formula  space group  system  method  remark  result
VRh5  Cmmm  (010) surface, 22.5 Å film  rev-vdW-DF2  -  density of states within about 0.2 eV of the Fermi level 0.903 states/eV per atom
Pt8Zr  No. 139  (110) surface, 11.9 Å film  r2SCAN  -  density of states within about 0.2 eV of the Fermi level 0.956 states/eV per atom
rutile-type IrO2  -  (100) surface, 11.2 Å film  r2SCAN  -  density of states within about 0.2 eV of the Fermi level 0.788 states/eV per atom
Ni3Ta  No. 166  (0001) surface, 6.4 Å film  SCAN+rVV10  -  density of states within about 0.2 eV of the Fermi level 0.646 states/eV per atom
C2HfTa2  No. 71  -  LDA  -  density of states within about 0.2 eV of the Fermi level 0.302 states/eV per atom
C2Ge5Si3  No. 44  (010) surface, 5.4 Å film  HISS  -  density of states within about 0.2 eV of the Fermi level 0.177 states/eV per atom
CoGeMgRu  No. 216  (110) surface, 6.3 Å film  HSE06  doubtful: the cells may be in different spin or electronic states, so their differences needn't come from the stated change  density of states within about 0.2 eV of the Fermi level 0.403 states/eV per atom
Ge2PdSrZn  No. 119  (100) surface, 4.3 Å film  HSE06  -  density of states within about 0.2 eV of the Fermi level 0.403 states/eV per atom
MnRuSe2  No. 115  two-dimensional structure, 1 layer  r2SCAN+D3(BJ)  doubtful  density of states within about 0.2 eV of the Fermi level 0.413 states/eV per atom; spin polarisation near the Fermi level 14.44 %; largest spin moment on one atom 3.400 μB
NbPd2Si2W  No. 11  (010) surface, 5.5 Å film  PBEsol  -  density of states within about 0.2 eV of the Fermi level 0.802 states/eV per atom
HfS6TaZr  No. 149  -  vdW-DF-cx  -  density of states within about 0.2 eV of the Fermi level 0.404 states/eV per atom
GaNi7P2  No. 139  -  r2SCAN  -  density of states within about 0.2 eV of the Fermi level 0.492 states/eV per atom
CuGa4Ir2Sr  No. 166  (11-20) surface, 8.5 Å film  PBEsol  doubtful  density of states within about 0.2 eV of the Fermi level 0.394 states/eV per atom
S3Se2Sn3Te  No. 8  -  rVV10  -  density of states within about 0.2 eV of the Fermi level 0.145 states/eV per atom
Ni2SnTi  No. 225  -  PBEsol  -  density of states within about 0.2 eV of the Fermi level 0.655 states/eV per atom; mean Fermi velocity 3.059 10⁵ m/s
AsCaGeRu2  No. 107  (100) surface, 6.3 Å film  r2SCAN  -  density of states within about 0.2 eV of the Fermi level 0.680 states/eV per atom
MgSc3Zn  Cmcm  (010) surface, 9.5 Å film  EV93  -  density of states within about 0.2 eV of the Fermi level 1.217 states/eV per atom
rock-salt AmP  -  -  HISS  -  density of states within about 0.2 eV of the Fermi level 0.689 states/eV per atom; spin polarisation near the Fermi level 98.41 %; largest spin moment on one atom 6.011 μB
GaHf5  No. 65  (010) surface, 6.5 Å film  PBEsol  -  density of states within about 0.2 eV of the Fermi level 1.733 states/eV per atom
Ca5Zn4Ga  P4/mmm  (110) surface, 10.2 Å film  PBEsol  -  density of states within about 0.2 eV of the Fermi level 0.720 states/eV per atom
Al2NiSr  No. 166  (11-20) surface, 6.3 Å film  PBEsol  doubtful  density of states within about 0.2 eV of the Fermi level 0.877 states/eV per atom
CuRh2W  No. 139  (100) surface, 7.7 Å film  HSE06  -  density of states within about 0.2 eV of the Fermi level 0.713 states/eV per atom
CaSr3Zn2  No. 99  (110) surface, 5.4 Å film  SOGGA  -  density of states within about 0.2 eV of the Fermi level 1.145 states/eV per atom
CuO  I4/m  (100) surface, 3.4 Å film  r2SCAN  -  density of states within about 0.2 eV of the Fermi level 0.610 states/eV per atom